Calculated properties

TiRuNiAl (F4̄3m, no. 216) by HSE06 -> electronic DOS in a window of about ±0.4 eV centered on the Fermi energy 0.553 states/eV per atom
PdAuAgCu (P4mm, no. 99), Hg-on-Au substitution, 1 in every 8 substituted by HSE06 -> electronic DOS in a window of about ±0.4 eV centered on the Fermi energy 0.207 states/eV per atom
HfTiN₂ (R3̄m, no. 166), neutral Hf vacancy, 28 atoms per supercell by r²SCAN -> average outward displacement of the defect's nearest neighbors 0.072 angstrom, maximum displacement of a host atom from its unrelaxed position 0.149 angstrom
Ti₂Nb₃Ru₅, (100)-oriented film, t_film ≈ 13 Å, surface ∥ parent {211}_cubic, outermost Ru → Co by r²SCAN -> computed bandgap 0.0 eV
Ni₆Zn₂Ge(101̄0) surface (P6̄2m, no. 189), 5.9 Å thick film by PBEsol+DMFT -> largest long-lived d-shell local moment in the paramagnetic state 0.272 Bohr magnetons, maximum instantaneous local moment of a d shell 0.996 Bohr magnetons, quasiparticle mass enhancement 1.829
La₂TiN₂Te₂ (I4/mmm, no. 139) by PBEsol -> volume per atom 20 Å3/atom
ZnSe(112̄0) surface (R3m, no. 160), 8.0 Å thick film by HSE06 -> CBM depth below vacuum 3.3 eV [experiment: ZnSe (F-43m): electron affinity = 4.09 eV (300 K)]
SrZnBiH(112̄0) surface (P3m1, no. 156), 6.7 Å thick film by optB88-vdW (remark: doubtful: it includes the strain energy of another functional's geometry) -> E_surf 0.6 J m⁻²
Pd₂NiSi₄ (C2/m, no. 12) by HSE12s -> computed bandgap 0.0 eV
TaRuO4 (I41md), (110) surface, 9.6 Å film by r²SCAN+rVV10 -> CBM depth below vacuum 6.2 eV
Na₅HCl₄(100) surface (I4/mmm, no. 139), 5.9 Å thick film by r²SCAN -> ionization potential (IP) 4.8 eV
In₆TeSe₃S₄ (P1, no. 1) by LDA -> electronic DOS in a window of about ±0.4 eV centered on the Fermi energy 0.209 states/eV per atom
MgPbSSe (P2/m, no. 10) by PBEsol -> elastic Debye temperature θD 268.5 K
In2AlPSbAs (Pm) by r²SCAN -> electron effective mass m* 0.05 m_e
LaCoPdP2 (P4/nmm), (110) surface, 6.2 Å film by r²SCAN -> E_surf 1.3 J m⁻²
Ba₃La₃AsP₂Se₃ (Cm, no. 8) by HSE06 -> volumetric mass density 5.169 g/cc, average distance from each atom to its closest neighbor 3.091 angstrom, unit-cell parameter a 7.718 angstrom, unit-cell parameter b 13.37 angstrom, lattice parameter c 7.917 angstrom, lattice parameter β (conventional cell) 109.0 degrees